[r²SCAN+rVV10] RuHg3Sn [R-3m]: bulk elastic modulus = 90 GPa
[r²SCAN+U] CaCuF4 [I4/mcm]: bulk elastic modulus = 88 GPa
[r2SCAN] Ca2Mg3CdNiS7 [P1]: bulk elastic modulus = 74 GPa
[r²SCAN+rVV10] NaAl(CO3)2·10H2O [P-1]: bulk elastic modulus = 23 GPa
[r2SCAN] Ba2MgIrO6 [R-3m]: bulk elastic modulus = 116 GPa
[r2SCAN] MnTiN2 [P3m1]: bulk elastic modulus = 195 GPa
[r2SCAN] Sc2CrMoN4 [C2]: bulk elastic modulus = 237 GPa
[r2SCAN] CeOsIr [Imma]: bulk elastic modulus = 212 GPa
[r2SCAN] Be2O(CN2) [P-4m2]: bulk elastic modulus = 161 GPa
[r2SCAN] Ti3Ni2Al [Fd-3m]: bulk elastic modulus = 154 GPa
[r2SCAN] MnFe2Pt [P4/mmm]: bulk elastic modulus = 159 GPa
[MS2] HfNb3S2 [P4mm]: bulk elastic modulus = 78 GPa